Calculated properties

1. thallium plutonium bromide (TlPuBr₅) [C2/c]: r²SCAN+rVV10 calculated bandgap 0.65 eV
2. manganese palladium telluride (MnPdTe₃) [Pm]: r²SCAN+rVV10 calculated bandgap 0.00 eV
3. Pb₄O(BO₃)(PO₄) [P2₁/c]: DFT-HSE06 calculated bandgap 3.91 eV
4. LiCe(CN₂)₂ [P2₁/m]: DFT-HSE06 calculated bandgap 3.74 eV
5. Ca₂NiTe₄O₁₀Cl₂ [P-1]: DFT-HSE06 calculated bandgap 4.40 eV
6. barium copper hafnium sulfide (BaCu₂HfS₄) [I222]: DFT-r2SCAN calculated bandgap 1.63 eV
7. lithium scandium aluminum sulfide (Li₂ScAlS₄) [Imma]: DFT-HSE06 calculated bandgap 2.75 eV
8. LiBiCuO3 [P-1]: DFT-HSE06 calculated bandgap 2.88 eV
9. iron nickel boride (Fe₃NiB₂) [Fmm2]: DFT-r2SCAN calculated bandgap 0.00 eV
10. zirconium niobium gold germanide (ZrNbAu₂Ge₄) [P4mm]: DFT-r2SCAN calculated bandgap 0.00 eV
11. Hg₂Zn₂O₂(SeO₄)₂·H₂O [Pbcm]: DFT-HSE06 calculated bandgap 3.37 eV
12. barium strontium bismuth oxide (Ba₂Sr₂Bi₂O) [I4/mmm]: DFT-HSE06 calculated bandgap 0.97 eV
13. Ba₅As₂O₂ [Fmmm]: DFT-HSE06 calculated bandgap 1.31 eV
14. silver titanium telluride (Ag₂TiTe₃) [C2/m]: DFT-HSE06 calculated bandgap 0.62 eV
15. La₂N₂S [C2/c]: DFT-HSE06 calculated bandgap 1.26 eV
16. Zr3Al4C6 [R-3m]: DFT-r2SCAN calculated bandgap 0.00 eV